Simulation summary

HfS2 (P-3m1) with V replacing 11.1% of the Hf atoms, i.e. 1.7×10²¹ V atoms per cm³, layered bulk crystal, periodic neutral dopants, pristine r2SCAN+rVV10 cell, no SOC; HSE06 on r2SCAN+rVV10 geometries (remark: not checked against measurements); mean energy of the lowest minority-spin V d level in the conduction band (above the valence band edge): 2.16 eV; bottom of the lowest minority-spin V d level in the conduction band (above the valence band edge): 2.11 eV; top of the lowest minority-spin V d level in the conduction band (above the valence band edge): 2.26 eV; filling of the lowest minority-spin V d level in the conduction band: 0.0 %; share on V of the lowest minority-spin V d level in the conduction band: 63 %